complexation of aqueous [Hf(HPO4)(OH)2(H2O)3] by H3PO4 to form [Hf(HPO4)(H2PO4)(OH)(H2O)3] with loss of H2O, ligand, in any protonation state: phosphate by ωB97M-V/SMD//B3LYP-D4 with 12 explicit outer waters (remark: not checked against measurements, and ωB97M-V/SMD's mean absolute error on binding constants is 1.8 log units) => logarithmic equilibrium constant log K at 25 °C 5.9, ΔG°_rxn(25 °C) -33.8 kJ/mol
the aqueous equilibrium [Ta(O2)2(OH)2(H2O)]⁻ + H2O2 ⇌ [Ta(O2)3(H2O)2]⁻ + H2O, ligand, in any protonation state: peroxide by ωB97M-V/C-PCM//B3LYP-D4 with no outer waters (remark: not checked against measurements, and ωB97M-V/SMD's mean absolute error on binding constants is 8.1 log units) => logarithmic equilibrium constant log K at 25 °C -3.3